crystal & theory & remark & result \\
\hline
SiH2OC(CH3)(CHC(CH3)(O)) adsorbed on Sc/Si-terminated ScSi(010) (axes c < a < b) & rev-vdW-DF2 & the program warned about an electronic state & intra-adsorbate O–Si bond length 1.77 Å; longest intra-adsorbate Si-H bond length 1.60 Å \\
SiIOC(CH$_{3}$)(CHC(CH$_{3}$)(O)) adsorbate on the Si-terminated (111) surface of NiSi$_{2}$ & rev-vdW-DF2 & - & intra-adsorbate O–Si bond length 1.65 Å; intra-adsorbate Si–I bond length 2.51 Å \\